At the HSE06+D3 level, W₃S₂Se₄ in No. 156 (+1% axial strain in the [11-20] direction) shows an a of 3.227 Å, a unit-cell edge length c of 19.96 Å, a ρ_calc of 8.547 g cm⁻³, an average nearest-neighbor distance of 2.471 Å, a shortest W–X distance (X in the first shell) of 2.406 Å and a largest W–ligand distance in the first coordination shell of 2.512 Å.